Computed values

Task: estimate the r²SCAN result for C_i migration in Ni2Al3 in P-3m1, trigonal (highest-energy transition state of (001) in-plane migration, C with 2 Al and 2 Ni neighbors).
Answer: shortest C-Al distance 1.90 Å, shortest C-Ni distance 2.00 Å, distance of C from the nearest ideal Al site 1.49 Å and length of C's hop 1.34 Å

Q: What does r²SCAN give for an interstitial C atom at the asymmetrical (3 -4 0)/(2 -11 10) boundary of a Σ75 (52.2°) bicrystal of CsCl-type RuAl (rank 16 among 125 sites, lowest MLIP energy first, solute density 0.75 nm⁻²)?
A: The shortest C-Al distance is 2.00 Å and the Voronoi volume of the C solute is 8.6 Å³.

Q: What does r²SCAN give for the Al-terminated θ-CuAl2(110) / 11.5 C atoms per nm² / Al2-terminated θ-CuAl2(110) junction (listed from the bottom up, close-packed rows parallel) (remark: an idealized interface; a lower structure may exist)?
A: The shortest C-Al distance is 1.98 Å and the shortest C-Cu distance is 2.12 Å.

Q: What does r²SCAN give for one C atom captured by the Pt monovacancy in PtAl2 in Fm-3m, cubic (C in 8-fold Al coordination)?
A: The shortest C-Al distance is 2.42 Å and the distance of C from the nearest ideal Pt site (a vacated one) is 0.00 Å.